First-principles data

When a (1 0 1)-oriented tetragonal YGeS surface (P4/nmm) (10.3-Å-thick slab) is calculated with PBEsol (remark: doubtful), the work function is 4.28 eV.
We ran PBEsol on trigonal strontium lanthanum iron oxide (Sr2LaFe3O9) (P-3m1) and found that its energy of formation is -2.28 eV/atom.
We ran PBEsol on tetragonal lithium strontium antimonide (LiSrSb) (P4/nmm) and found that its elastic constant C44 is 26.33 GPa, its Poisson's ratio (Hill average) is 0.214, its longitudinal speed of sound in a polycrystal is 3.954 km/s, its transverse speed of sound in a polycrystal is 2.386 km/s and its elastic Debye temperature is 262.1 K.
We ran HSE03 on the (1 1 0) facet of monoclinic indium selenide (In3Se4) (C2/m) (7.6-Å-thick slab) and found that its theoretical band gap is 0.00 eV. As measured, In3Se4 (phase not stated) has an optical gap of 0.55 eV (approximate, self-doped n-type).
When a Pt atom occupying a W lattice site (PtW) in hexagonal WSi2 (P6_222) (on 1 of 9 sublattice sites) is calculated with PBEsol, the substitution energy is 1.99 eV.
When a sheet of Na2ZrCl6 (R-3) (3 layers) is calculated with HSE06+D3(BJ), the theoretical band gap is 5.05 eV.
When monoclinic titanium molybdenum carbide (Ti3Mo2C5) (C2/m) is calculated with r2SCAN, the elastic Debye temperature is 871.7 K.
We ran PBEsol on the (001) surface of Mn4GeS8 (F-43m) (4.6 Å film) and found that its work function is 5.07 eV.
When the (11-20) surface of CsBiSTe (R3m) (6.5 Å film) is calculated with sX-LDA, the ionization energy is 5.09 eV.
We ran LAK on monoclinic Al-Ta-Nb-W compound AlTaNbW5 (Pm) (remark: doubtful: it includes the strain energy of another functional's geometry) and found that its energy of mixing from AlTa2W5 and AlNb2W5 in the Pm structure is -0.316 meV/atom.
We ran optPBE-vdW on the (1 1 0) facet of tetragonal tantalum vanadium carbide (Ta3V2C5) (I4/mmm) (8.7-Å-thick slab) (remark: doubtful: it includes the strain energy of another functional's geometry) and found that its surface energy is 1.55 J/m2.
When IrPdSi2 (P21/m) is calculated with PBEsol (remark: without LO-TO splitting), the top optical phonon is 425 cm-1.